crystal; space group; theory; result
Ge₂HfO₁₆Si₂Sn₃; C2, no. 5; SevenNet-l3i5 (machine-learned potential); "modulus of rigidity (Hill average) 48.35 GPa; Hill-averaged Young's modulus 133.2 GPa; ω_max(Γ) of the simulation cell 861.1 cm^-1; ΔH_mix relative to Sn₂GeSiO₈ (I4̄) and Hf₂GeSiO₈ (I4̄) -2.720 meV atom⁻¹; Voigt-Reuss-Hill Poisson ratio ν_VRH 0.378; polycrystalline P-wave velocity 6.109 km/s"
In3NP2; P3m1; r2SCAN meta-GGA; ΔHf -0.1 eV/atom